H atom adsorbed on Rh(111) at a CO precoverage of 9.9 nm⁻² (1.01 nm² cell) was studied in optB88-vdW//rev-vdW-DF2 (remark: the same calculation in rev-vdW-DF2 missed its lab check on clean surfaces), where its H$_{2}$(g)-referenced formation energy equals -0.28 eV and its shift in adsorption energy vs. the clean surface (positive if weaker) equals 0.18 eV.

CH$_{2}$CCHCH* on Ir(111) was studied in r2SCAN+rVV10//rev-vdW-DF2 (remark: the same calculation in rev-vdW-DF2 missed its lab check), where its formation energy w.r.t. CH$_{4}$(g) + H$_{2}$(g) equals 3.25 eV.

interstitial fluorine in amorphous Ga$_{2}$O$_{3}$ (at a site where it rests at charge -1 as a fluoride ion, with F bonded to Ga at 1.83 Å, Ga at 2.23 Å, Fermi level at the conduction band minimum, against ½F2) was studied in r2SCAN (remark: a learned potential made the glass; not checked against measurements; one site in one model), where its defect formation energy, q = -1 equals -3.96 eV.

Within rev-vdW-DF2, Ta(cyclo[CCHCHCHCH])Cp adsorbed on Si-terminated TaSi2(10-12) (remark: this method missed its lab check) is found to have a formation energy relative to Ta(s), CH$_{4}$(g) and H$_{2}$(g) of 9.31 eV.

Within r2SCAN+rVV10//rev-vdW-DF2, Ru(0001) with adsorbed cyclo-CCH$_{2}$CH$_{2}$CH(O)CHCH$_{2}$CH$_{2}$CH (remark: the same calculation in rev-vdW-DF2 missed its lab check) is found to have a formation energy relative to H$_{2}$O(g), CH$_{4}$(g) and H$_{2}$(g) of 6.98 eV.

NH* on Mo(321) was studied in rev-vdW-DF2 (remark: this method missed its lab check), where its formation energy w.r.t. NH$_{3}$(g) + H$_{2}$(g) equals -1.36 eV.

the O-site N dopant in low-density a-InGaZnO$_{4}$ (5.24 g/cc) (at an O site originally bonded to Ga at 1.80 Å, Ga at 1.87 Å, Zn at 1.95 Å, Fermi level at the conduction band minimum, against ½N2 and ½O2) was studied in HISS (remark: a learned potential made the glass; not checked against measurements, and a related check on crystals missed; a single hole may be bound too weakly; one site in one model), where its defect formation energy, q = 0 equals 4.69 eV.

Within r2SCAN, an interstitial O$_{2}$ molecule in a-InGaO with In:Ga = 1:2 (at a site beside a void where it rests at charge 0 as a triplet O2 molecule, with O bonded to no metal, and O bonded to no metal, Fermi level at the conduction band minimum, against O2 gas) (remark: a learned potential made the glass; not checked against measurements, and a related check on crystals missed; without dispersion; one site in one model; includes a lasting rearrangement of the glass) is found to have a defect formation energy, q = -2 of 0.17 eV.

Within HSE06, interstitial Cl in amorphous In-Ga-Zn oxide (In:Ga:Zn = 2:2:1) (at a site where it rests at charge -1 as a chloride ion, with Cl bonded to In at 2.61 Å, In at 2.62 Å, In at 2.90 Å, Fermi level at the conduction band minimum, against ½Cl2) (remark: a learned potential made the glass; not checked against measurements; one site in one model) is found to have a defect formation energy, q = -1 of -0.48 eV.

Mo(NH)(PF$_{3}$)$_{3}$ on Mo/N-terminated β-Mo$_{2}$N(001) was studied in r2SCAN+rVV10//rev-vdW-DF2 (remark: the same calculation in rev-vdW-DF2 missed its lab check; some starts fell apart, so it may be short-lived), where its formation energy (reference states: Mo(s), HF(g), PH$_{3}$(g), NH$_{3}$(g), H$_{2}$(g)) equals -9.05 eV.

Within rev-vdW-DF2, CH$_{3}$CH$_{2}$C* on Pt(111) (remark: this method missed its lab check) is found to have a formation energy w.r.t. CH$_{4}$(g) + H$_{2}$(g) of 1.31 eV.

Within optB88-vdW//rev-vdW-DF2, CH2CH adsorbed on Co/Si-terminated CoSi2(110) (remark: the same calculation in rev-vdW-DF2 missed its lab check) is found to have a formation energy w.r.t. CH$_{4}$(g) + H$_{2}$(g) of 1.47 eV.

Within r2SCAN+rVV10//rev-vdW-DF2, Si-terminated IrSi(011) slab (axes b < a < c) carrying adsorbed PH (remark: the same calculation in rev-vdW-DF2 missed its lab check) is found to have a formation energy w.r.t. PH$_{3}$(g) + H$_{2}$(g) of -1.37 eV.

SiHC(CH3)(NCH3)2 on the (0001) surface of cobalt was studied in RPBE//rev-vdW-DF2 (remark: the same calculation in rev-vdW-DF2 missed its lab check; some starts fell apart, so it may be short-lived), where its formation energy referenced to gas-phase CH$_{4}$, NH$_{3}$, SiH$_{4}$ and H$_{2}$ equals 6.83 eV.

CHCHCHCCH* on Cu(111) was studied in RPBE//rev-vdW-DF2 (remark: the same calculation in rev-vdW-DF2 missed its lab check), where its formation energy w.r.t. CH$_{4}$(g) + H$_{2}$(g) equals 8.98 eV.

Within r2SCAN+rVV10//rev-vdW-DF2, AlH$_{2}$/Al$_{3}$Sc(111) with mixed Al/Sc termination (remark: the same calculation in rev-vdW-DF2 missed its lab check; some starts fell apart, so it may be short-lived) is found to have an energy of formation from Al(s) and H$_{2}$(g) of -0.47 eV.

CH$_{3}$CHCH adsorbed on the Si-terminated (10-11) surface of hexagonal MoSi$_{2}$ was studied in r2SCAN+rVV10//rev-vdW-DF2 (remark: the same calculation in rev-vdW-DF2 missed its lab check), where its formation energy w.r.t. CH$_{4}$(g) + H$_{2}$(g) equals 2.18 eV.

Within RPBE//rev-vdW-DF2, cyclo[CH$_{2}$CHCHCHCHCH]* on Al-terminated Al$_{3}$Ti(110) (remark: the same calculation in rev-vdW-DF2 missed its lab check) is found to have a formation energy w.r.t. CH$_{4}$(g) + H$_{2}$(g) of 7.66 eV.

Within r2SCAN, interstitial H near the Si$_{3}$N$_{4}$/Si(001) interface (0.2 Å into the Si from interface 2, bonded to 1 N at charge +1, bonded to 1 Si at charge -1, Fermi level at the VBM of Si, against H2 molecules) (remark: one site in one model; its depth differs with its charge; not checked against measurements) is found to have a formation energy (q = +1) of -1.05 eV.

interstitial H in amorphous In-Ga-Zn oxide (In:Ga:Zn = 1:1:4) (mean over sites, Fermi level at the conduction band minimum, against ½H2) was studied in HSE06 (remark: a learned potential made the glass; not checked against measurements), where its defect formation energy, q = +1 equals -0.64 eV and its defect formation energy for q = -1, with only the hydride counted at q = -1 equals 0.97 eV.

Within RPBE//rev-vdW-DF2, WI2 adsorbed on Si-terminated tetragonal WSi2(112) (remark: the same calculation in rev-vdW-DF2 missed its lab check; some starts fell apart, so it may be short-lived) is found to have a formation energy relative to W(s), HI(g) and H$_{2}$(g) of -2.10 eV.

CHCHCHC/IrAl(110) with mixed Al/Ir termination was studied in RPBE//rev-vdW-DF2 (remark: the same calculation in rev-vdW-DF2 missed its lab check), where its formation energy w.r.t. CH$_{4}$(g) + H$_{2}$(g) equals 6.03 eV.

interstitial H near the HfO$_{2}$/Si(001) interface (0.9 Å into the Si from interface 1, the upper (001) face of Si against HfO2, bonded to 1 O at charge +1, bonded to 1 Si at charge -1, Fermi level at the VBM of Si, against H2 molecules) was studied in r2SCAN (remark: one site in one model; its depth differs with its charge; not checked against measurements), where its formation energy (q = +1) equals 0.22 eV.

Within HSE06 (relaxed in HSE06), a peroxide defect formed by hole self-trapping (charge state +2) in amorphous In-Ga-Zn-O (In:Ga:Zn = 2:3:1) (on atoms within a few Å of an O site at the top of the valence band, originally bonded to Ga at 1.79 Å, In at 2.06 Å, Fermi level at the conduction band minimum, against the perfect film) (remark: a learned potential made the glass; not checked against measurements, and a related check on crystals missed; one site in one model) is found to have a defect formation energy, q = +2 of 2.93 eV.